AlS₁₈Ti₁₇ in R3m | GGA-PBEsol | density of states within about 0.4 eV of the Fermi energy 0.365 states/eV per atom
Cu4As in I4/m, (110) surface, 8.2 Å film | LDA (remark: doubtful: it includes the strain energy of another functional's geometry) | surface energy per unit area 0.50 J/m2
Ruddlesden-Popper Ba₂O₄Sn, Ge on the O site (next to 1 Sn), 1 out of 20 | GGA-PBEsol | total magnetic moment per cell 2 μ_B | largest single-site spin moment (m_max) 0.683 μ_B
Li₃O₃PS in Cm | GGA-PBEsol (remark: doubtful: the cell and its end members may not have kept one structure) | ΔH_mix relative to Li₃PO₄ (I4̄2m) and Li₃PS₄ (I4̄2m) 55.53 meV per atom
As₃Ga₇InP₅ in Cm, neutral As-site vacancy (site 1 of 3), periodic cell with 32 atoms | r²SCAN | theoretical largest energy gap near the Fermi level 0.230 eV | theoretical energy gap between occupied and unoccupied states 0.000 eV
CaPd2GaGe in P4/nmm, neutral Ge-on-Pd antisite (4-fold site), 30-atom cell | BEEF-vdW | density of states within about 0.4 eV of the Fermi energy 0.486 states/eV per atom
MnPd₂Sn in Fm3̄m, (110)-oriented surface, t_film = 4.5 Å | r²SCAN | theoretical bandgap 0.00 eV
RhClI2, Te substituting for I in a sheet, 1 in 16 | HSE12s | theoretical largest energy gap near the Fermi level 1.691 eV | theoretical energy gap between occupied and unoccupied states 1.691 eV | total magnetic moment per cell 1 μ_B | largest single-site spin moment (m_max) 0.641 μ_B
InPr₂Pt₂ in P4/mbm, (100)-oriented surface, t_film = 7.7 Å | GGA-PBEsol | surface energy per unit area 1.40 J/m2
fcc Fe, substitutional Pt, 1 out of 27 | r²SCAN | energy of substitution -0.85 eV
Nb₇Ti in I4/mmm | PET-OMAD-S (machine-learned potential) (remark: without LO-TO splitting) | top zone-centre optical mode 221 cm-1
Ir₃Ta in R3̄m | SevenNet-0 (machine-learned potential) | ΔEf -0.67 eV/atom
NbNi₂Zn₃ in P4/mmm, (110)-oriented surface, t_film = 8.1 Å | HSE | theoretical bandgap 0.00 eV
ZrNiGe in Pnma, (001) surface, 10.9 Å film | GGA-PBEsol | work function φ 3.59 eV
In₄MgMnS₃Se₅ in P1 | GGA-PBEsol | volume 23.9 Å^3/atom
YPd2Ge2 in I4/mmm, (100) surface, 6.3 Å film | HSE (remark: doubtful: it includes the strain energy of another functional's geometry) | surface energy per unit area 1.46 J/m2